DFT results

gallium mononitride, Bi_Ga center, q = +2, defect density 1×10²⁰ cm⁻³, RTA at 300 K, without phonon-carrier scattering by r²SCAN + T-matrix and Boltzmann transport (remark: this method missed its lab check on dopants that give free carriers; the defect's scattering is probably a little low) => vibrational frequency below which modes carry 50% of the phonon heat flux 2.0 THz, phonon mean free path ℓ at which the normalised accumulated κ is 50% 360 nm
β-Ga2O3 (C2/m), K on Ga's site, octahedral Ga site, charge -2, no free-carrier scattering, 1e20 defects/cm³, 300 K, relaxation-time approximation by HSE06 (partly with r²SCAN force constants) + T-matrix and Boltzmann transport (remark: the same calculation in r2SCAN missed its lab check on dopants that give free carriers; the defect's scattering is probably a little low) => vibrational frequency below which modes carry 50% of the phonon heat flux 2.0 THz, phonon mean free path ℓ at which the normalised accumulated κ is 50% 72 nm
germanium, Na_Ge center, defect charge -3, off-center Na resembling an interstitial next to a vacancy, scattering by free carriers excluded, 1e20 defects per cm³, at 300 K within the RTA by HSE06 (partly with r²SCAN force constants) + T-matrix and Boltzmann transport (remark: the same calculation in r2SCAN missed its lab check on dopants that give free carriers; from a small supercell, whose images affect the defect strongly; rough, as an atom is too loosely held to be harmonic) => vibrational frequency below which modes carry 50% of the phonon heat flux 0.85 THz, phonon mean free path ℓ at which the normalised accumulated κ is 50% 1100 nm
bixbyite diindium trioxide, Sc_In center, indium site of C2 point symmetry, charge q = +2, scattering from mobile carriers omitted, [defect] = 1 × 10²⁶ m⁻³, temperature 300 K, relaxation-time approx. by PBEsol (partly with r²SCAN force constants) + T-matrix and Boltzmann transport (remark: the same calculation in r2SCAN missed its lab check on dopants that give free carriers; the defect's scattering is probably a little low) => vibrational frequency below which modes carry 50% of the phonon heat flux 1.3 THz, phonon mean free path ℓ at which the normalised accumulated κ is 50% 130 nm